Computed values

formula  system  theory  remark  distance between I and its 3 nearest Si neighbours [Å]  force constant k of the I–Si stretch (3 nearest Si atoms) [eV/Å²]  distance between I and its 4th closest Si neighbour [Å]  bond-stretching force constant k between I and its 4th closest Si atom [eV/Å²]
4H-CSi  I substitutional on C (IC), polytype: 4H, site: C (hexagonal), charge: +3 e  PBEsol  from a small supercell, whose images affect the defect strongly  2.39  11.0  2.41  9.7